| Formula | Space group | System | Theory | Remark | Result | measured |
|---|---|---|---|---|---|---|
| CsTl2Bi2Br9 | #164 | - | HSE06 | - | calculated minimum direct band gap 3.06 eV | - |
| TiNbIr2 | #123 | - | r²SCAN | the magnetic order is undecided | largest site-resolved magnetic moment 0.24 Bohr magnetons; volume magnetization μ0M 0.00 T; magnitude of the spin polarisation P at the Fermi energy 0.00 %; min(E_non-FM) − EFM -2 meV per magnetic atom | - |
| hexavanadium tridecaoxide | #8 | - | r²SCAN+U | - | calculated density 3.92 g/cm^3; energy relative to the most stable decomposition products -3 meV atom⁻¹; DOS(EF) 0.06 per eV per atom | V6O13 (C2/m): density 3.91 g/cm³ |
| Y3Cu3Sb4 | #220 | - | HSE06 | - | calculated band gap Eg 0.63 eV | - |
| CaCo2Ge2 | #139 | - | r²SCAN | - | calculated density 6.29 g/cm^3; energy relative to the most stable decomposition products -54 meV atom⁻¹; cohesion energy 4.26 eV/atom; DOS(EF) 0.35 per eV per atom | - |
| NbIr | P4/mmm | (112) surface | r²SCAN+rVV10 | - | γ_surf 3.02 J/m^2 | - |
| SrCu2S2 | #141 | - | r²SCAN | with most of the surface rearranged | {001} Wulff area fraction 8 % | - |
| ZnAlAsSe | #160 | - | r²SCAN's bands and phonons, by Fröhlich's formula | - | Fröhlich parameter max(αe, αh) with r²SCAN phonons 0.5 | - |
| Fe3Al2Si4 | #63 | (1 3 1) surface, NSP calculation | r²SCAN | - | γ_surf 2.14 J/m^2 | - |
| SrV4O10 | P-1 | - | r²SCAN+U | - | bulk modulus K 100 GPa | - |
| ZrPtZn5 | #123 | (0 0 1) surface | r²SCAN | - | electron work function 4.15 eV | - |
| Ba2PdO3 | #71 | - | r²SCAN+rVV10 | - | calculated density 6.87 g/cm^3; energy relative to the most stable decomposition products -67 meV atom⁻¹; cohesion energy 5.15 eV/atom | - |
| Ca47NiSn16O16 | #42 | - | r²SCAN | the magnetic order is undecided | largest site-resolved magnetic moment 0.73 Bohr magnetons; volume magnetization μ0M 0.01 T; magnitude of the spin polarisation P at the Fermi energy 7 %; min(E_non-FM) − EFM 1 meV per magnetic atom | - |
| NaCuTe | P63/mmc | - | HSE06 | - | calculated band gap Eg 1.69 eV | - |
| HgInAsSe | R3m | - | the study of doping limits (r²SCAN, against HSE06's band edges) | - | p-type doping limit above the VBM 0.77 eV | - |
| MnSiO3 | C2/c | - | r²SCAN | - | calculated density 3.76 g/cm^3; energy relative to the most stable decomposition products -3 meV atom⁻¹; cohesion energy 5.88 eV/atom | MnSiO3 (rhodonite, P-1): density 3.67 g/cm³ (single crystal, natural crystals, may contain Ca) |
| CaAl2Sb2O7 | #155 | - | HSE06 | - | calculated minimum direct band gap 4.65 eV | - |
| Pt2CdSb | #225 | (1 0 0) surface | r²SCAN+rVV10 | - | γ_surf 0.90 J/m^2 | - |
| MgCdO2 | R-3m | - | r²SCAN | - | energy of the next band above the CBM at the same k-point, relative to the CBM 4.78 eV; minimum splitting between the top two valence bands near the VBM 0.00 eV; effective hole mass mh* along the direction of smallest mass 0.78 m_0; effective hole mass mh* along the direction of largest mass 2.10 m_0; depth of the highest opposite-spin valence state below the valence band maximum 0.00 eV; energy separation between the highest and second-highest valence bands at the VBM k-point 1.23 eV | - |
| BaSc2Te4 | #62 | - | G0W0 with the Wannier-Mott model (from r²SCAN) | with the binding by the Wannier-Mott model | calculated G0W0+BSE optical gap 1.42 eV; lowest zero-momentum exciton energy EX (G0W0/BSE) 1.42 eV | - |
| Ru4ZnP2 | #123 | - | r²SCAN | - | calculated density 9.57 g/cm^3; energy relative to the most stable decomposition products 214 meV atom⁻¹; cohesion energy 5.02 eV/atom; DOS(EF) 0.84 per eV per atom | - |
| BiSb3Te6 | #26 | - | r²SCAN+rVV10 | - | magnetic moment per atom 0.00 μB/atom | - |
| bismuth(III) azide | #2 | (0 1 0) surface | r²SCAN+rVV10 | - | semilocal electron affinity χ = E_vac − EC 4.75 eV; VBM depth below vacuum (semi-local functional) 7.27 eV | - |
| InAsS | Pnma | (001) surface | r²SCAN+rVV10 | - | γ_surf 0.21 J/m^2 | - |